Simulation summary

We ran PBE on SbTe3Tl3 [R3m, No. 160] and found that its hole mass (harmonic mean over directions) is 0.779 m_e. When Al6GaP7 [R3m, No. 160] is calculated with PBE, the hole mass (harmonic mean over directions) is 0.348 m_e.